r2SCAN+rVV10 predicts that W2C(010) grown on Si(110) (remark: this method failed a lab check: work of separation) has a work of separation (WoS) of 3.80 J/m².